Computed values

SrMg16Al12 intermetallic (space group I-43m, no. 217), H_i defect
functional: r²SCAN
binding energy of one added H atom: -0.30 eV
volume that one added H atom takes up: 3.1 Å³
change of the cell's net moment with one H atom added: 0.00 μB

Ru2Be2Ga (space group I4/mmm), (001) surface, slab: large
functional: RPBE
adsorption energy of CO by RPBE: -1.78 eV

zirconium zinc nitride Zr4Zn2N (space group Fd-3m, no. 227), (110)-oriented surface
functional: r2SCAN+rVV10
surface energy: 2.19 J/m²

NbCrSi (space group P-62m)
functional: r²SCAN
volume: 14.7 Å³ per atom

cadmium zinc selenide CdZn3Se4 (space group P-43m, no. 215)
functional: r2SCAN+rVV10
volume: 23.9 Å³ per atom

iron orthosilicate olivine
functional: HSE06
theoretical least direct gap: 3.08 eV

Ca8Ta11PO38 (space group P2, no. 3)
functional: r2SCANh
theoretical band gap: 4.09 eV

Fe13Ga3 intermetallic (space group Pm-3m, no. 221), (100)-oriented surface
functional: RPBE
adsorption energy of N by RPBE: -0.96 eV

hafnium beryllium silicide HfBeSi (space group P63/mmc, no. 194), neutral V_Hf defect, Hf-rich
functional: r²SCAN
formation energy: 4.53 eV

scandium bismuth telluride Sc3Bi2Te (space group P-3m1, no. 164)
functional: r²SCAN
formation energy: -1.00 eV per atom

thallium tin iodide Tl4SnI6 (space group P4/mnc, no. 128)
functional: r2SCAN+rVV10
magnetic moment: 0.00 μB per atom

La2Ni intermetallic (space group Pnma, no. 62)
functional: PBEsol
shear modulus: 14 GPa
Young's modulus: 38 GPa

La3Ni3Cu (space group Cmcm)
functional: r²SCAN
mean energy of a set of vacancies: 0.99 eV

Ni3Si (space group Pm-3m)
functional: RPA on RPBE's orbitals, for r2SCAN's lowest face
surface energy by the RPA: 2.33 J/m²

Ag2BeSiTe4 (space group I-4, no. 82)
functional: DD-r2SCANH with spin-orbit coupling
theoretical band gap: 1.62 eV

Y5TeSe4 (101) surface (space group C2/m, no. 12)
functional: r²SCAN
adsorption energy of whole NH3 in r2SCAN: -1.01 eV

MoTeSe (space group Pnma, no. 62)
functional: the RPA on parting layers (on PBEsol's orbitals, with r2SCAN+D4's spacing and relaxation)
exfoliation energy by the RPA: 19.5 meV/Å²

Nd2PtO4 (space group I4/mmm), (103) surface
functional: r²SCAN
surface energy: 1.01 J/m²

aluminum arsenite (space group Pnma, no. 62)
functional: HSE06+D3
volume: 9.5 Å³ per atom

titanium molybdenum boride Ti3Mo3B4 (space group Amm2, no. 38)
functional: r²SCAN
shear modulus: 194 GPa
Young's modulus: 463 GPa

zinc-blende indium nitride, F_i defect
functional: r²SCAN
binding energy of one added F atom: 0.93 eV
volume that one added F atom takes up: 8.0 Å³
change of the cell's net moment with one F atom added: 0.00 μB

ilmenite-type zinc metatitanate (01-12) surface (space group R-3, no. 148)
functional: r2SCAN+rVV10
semilocal ionisation energy: 6.90 eV
semilocal electron affinity: 3.42 eV

PbCuF6 (space group P-1)
functional: r2SCAN+rVV10
density: 6.07 g/cm³
energy above competing phases: 7 meV/atom
cohesive energy: 3.59 eV/atom

lead zirconium oxide PbZrO4 (space group P2/c, no. 13)
functional: HSE06 with spin-orbit coupling
theoretical band gap: 3.36 eV